{"compound": "amorphous SiO2 surface with an OH density of 4.1 nm⁻²", "system": "reaction [C2H3O2]* + Mo(C6H6)2 → [C2H3O2]Mo(C6H6)* + C6H6 at a full inhibitor layer of acetic acid (bound by AcOH + OH* → C2H3O2* + H2O; 3.4 per nm²), 1.45 nm² supercell, gas pressure 10 Pa", "method": "transition-state theory on HSE06-D3(BJ)//r²SCAN+rVV10", "remark": "not checked against measurements; a structure isn't fully relaxed; from a constrained structure, not a true saddle; one patch of a glass that a learned potential made; the slab has a lower form; with estimated vibrations", "log10 of the net rate per site in s⁻¹, ignoring competing reactions (150 °C)": -18.4, "log10 of the net rate per site in s⁻¹, ignoring competing reactions (250 °C)": -15.0, "log10 of the net rate per site in s⁻¹, ignoring competing reactions (350 °C)": -12.7}